DFT results

## NH adspecies on the Si termination of C54 TiSi2(111)
rev-vdW-DF2 results
remark: this method missed its lab check
ΔE_form (ref. NH3(g) and H2(g)): -0.49 eV

## zinc-blende AlP, tungsten-for-aluminum substitution (WAl), charge state +1, 2 unpaired electrons, free-carrier scattering neglected
PBEsol (partly with r2SCAN force constants) + T-matrix and Boltzmann transport results
remark: the same calculation in r2SCAN missed its lab check on dopants that give free carriers; the defect's scattering is probably a little low; leaves out scattering by the defect's spin or reorientation
defect density required to reduce the lattice thermal conductivity by 10% at room temperature: 1.4e+18 per cm³
defect density required to reduce the lattice thermal conductivity by 50% at room temperature: 4.4e+19 per cm³

## polar Pca2₁ phase of HfO2 with 6.25 cat.% La and compensating vacancies on 1.56% of O sites, ε_biax = 0%, (111) film, one Hf30La2O63 SQS, monodomain, axes: 1 long, 3 along P (P = 0 in fluorite)
r2SCAN+rVV10 results
remark: not checked against measurements
C11: 368 GPa
C22: 376 GPa
C33: 379 GPa
C23: 128 GPa
C13: 113 GPa
C12: 142 GPa

## gaseous WCl5(OH)
PBE0-D3(BJ) results
μ: 1.90 D
energy of the highest occupied molecular orbital: -8.92 eV
theoretical frontier orbital energy gap: 3.94 eV
zero point energy: 52.9 kJ/mol
standard molar entropy S°_m(298 K): 439 J/(mol K)
harmonic frequency of the mode with the highest IR intensity: 583 cm-1

## Ru_i in amorphous Al3O3N, in charge state +3, EF = (E_VBM + E_CBM)/2, averaged over the most favourable site per cell
r2SCAN results
remark: not checked against measurements; a learned potential made the glass
E_sol vs. bulk Ru: 5.04 eV
E_sol vs. isolated Ru atom: -1.23 eV

## amorphous Ga-Zn oxide (Ga:Zn = 2:1), Ga atom (neighbours O at 1.86, 1.97, 1.99 and 1.99 Å; H at 1.62 Å; nearest metal Ga at 2.69 Å; 1.62 Å from the defect) at an O vacancy holding one H (charge -1; as H on metal; the missing O was bonded to 3 Ga; nearest metals Ga at 1.8 Å, Ga at 2.4 Å, Ga at 2.5 Å, Ga at 2.6 Å and Zn at 3.0 Å)
r2SCAN results
remark: not checked against measurements; a learned potential made the glass; metals trap two of the electrons, and in HSE06 such forms are almost never as stable as charge +1; without the cell's charged background, about 0.2 eV higher per unit of positive charge; with the core hole its sign may differ
Ga 1s binding energy shift in the initial-state approximation, relative to the Ga mean in the pristine film: -0.60 eV
initial-state contribution to the Ga 1s binding energy shift, referenced to the same atom with no defect present: -0.17 eV

## amorphous In-Ga-Zn oxide (In:Ga:Zn = 3:2:1), O atom (bonded to 2 In, 1 Ga and 1 Zn; 3.85 Å from the defect) at an O vacancy holding two H (charge 0; as two H on metals; the missing O was bonded to 2 In, 1 Ga and 1 Zn; nearest metals Zn at 1.9 Å, Ga at 2.1 Å, In at 2.5 Å, In at 3.1 Å and In at 3.6 Å)
HSE06 on r2SCAN geometries results
remark: such values missed their lab check; a learned potential made the glass
nuclear quadrupole coupling constant C_Q of ¹⁷O: -3.11 MHz

## step in which adsorbed Ta(CH3)3Cl2 and adsorbed AlCl3 react to give adsorbed Ta(CH3)3Cl and adsorbed AlCl4 on Al-terminated Al3Ta(110)
RPBE//rev-vdW-DF2 results
remark: this method puts whole depositions too far uphill; an adsorbed state has a lower form, perhaps behind a barrier
reaction energy at infinite separation of the adsorbed species: -0.70 eV

## OH-terminated α-cristobalite SiO2(101) bearing 4.9 single Si–OH groups per square nanometer, surface O atom (bonded to Si, and to Si of the adsorbate; 0.4 Å below the adsorbate-free surface's top heavy atom) beside the adsorbed product of the step Si-O-H* + HfCl4 → Si-O-HfCl3* + HCl (earlier: SiCl4 binds at O-H and loses Cl as HCl, then H2O replaces the grafted group's Cl with OH, releasing HCl (three times)), at a coverage of 0.61/nm²
r2SCAN+rVV10 results
remark: the product may have lower forms
d_O-Si: 1.60 Å
O–Si bond length to the adsorbate: 1.61 Å

## Mo(110) with half a monolayer of O adsorbed at three-fold hollows in a (2×1) pattern, C atom (in C4H9S; bonded to 3 H and C) of reacted BuSH (split into C4H9S (on Mo) and H (on Mo)), at a coverage of 0.89/nm²
PBEsol ΔSCF on r2SCAN+rVV10 geometries results
remark: not checked against measurements; other products may be lower; the hole is probably overscreened in this small cell
core-level C 1s binding-energy shift (relative to C bonded to 3 H and C in gaseous BuSH, after adding the adsorbate-free surface's work function): -0.84 eV

## fcc Al, diffusion of aluminum-site manganese via aluminum vacancies, path: the lowest for long-range travel
PBEsol results
remark: a rival form or path lies close; this method missed its lab check
migration energy Em at ΔV/V0 = -1.5% (hydrostatic): 1.437 eV
migration energy Em at ΔV/V0 = +1.5% (hydrostatic): 1.312 eV
diffusion barrier with +2% equibiaxial strain applied in the (111) plane (most favourable orientation): 1.251 eV
migration energy at -1% strain under uniaxial stress along [100], most favorable orientation: 1.361 eV
migration energy at +1% strain under uniaxial stress along [100], most favorable orientation: 1.316 eV

## H2S adsorbed on bare WC(0001), ending in W, coverage 1.14 per nm², intact
vdW-DF2 results
remark: at best metastable, as a reacted form is lower in r2SCAN+rVV10
minimum S-W distance between adsorbate S and surface W: 2.56 Å

## gaseous ZrCl4(PMe3)⁻, doublet, anion of: tetrachloro(trimethylphosphine)zirconium
ωB97X-D3(BJ) results
Hirshfeld charge q(Zr): 0.29 e
algebraically smallest Hirshfeld charge of an individual chlorine atom: -0.39 e
max. Hirshfeld charge on one Cl atom: -0.31 e
Hirshfeld charge on the trimethylphosphine ligand: 0.06 e
Hirshfeld Nα − Nβ for the Zr atom: 0.75
lowest Hirshfeld spin population on a single Cl atom: 0.03

## reaction SiH3N(CH3)2* → SiH2N(CH3)2* + H* on Si-terminated ZrSi2(021) (axes c < a < b)
optB88-vdW//rev-vdW-DF2 results
remark: the same calculation in rev-vdW-DF2 missed its lab check; DFT didn't follow the whole path
activation barrier relative to the adsorbed reactant: 0.22 eV
TS energy vs. gas-phase reactant: -0.80 eV

## the gas-phase dissociative electron attachment e⁻ + ReBr2 → ReBr⁻ + Br
ωB97M-V//ωB97X-D3(BJ) results
remark: not checked against measurements
Eth (thermochemical, 0 K): 1.97 eV

## amorphous silicon nitride with excess silicon and 13 at.% incorporated H (SiN:H, simulated as Si52N56H16), reaction Si-N + HF → Si-F + H-N of one molecule with one Si-N bond, at one 1.75 Å bond picked as typical, with the attacked Si bonded to 1 H and 3 N, and the leaving N to 3 Si at angles of 108° and 125° to the bond, in the product
r2SCAN+rVV10 results
remark: the glass is a bond-switching model; the attacked bond doesn't fully break
Bader charge on the attacked Si atom: 3.07 e
partial charge (Bader) on the leaving N: -2.04 e
Bader effective charge of the F atom originating from the molecule: -0.88 e
partial charge (Bader) on the transferred H: 0.47 e